At the r2SCAN+rVV10 level, sodium lithium copper sulfide (Na$_{2}$Li$_{2}$Cu$_{4}$S$_{5}$) [R$\bar{3}$m] (anion: S) shows a hydrolysis reaction energy ΔE for H$_{2}$S generation of -0.08 eV per H₂O.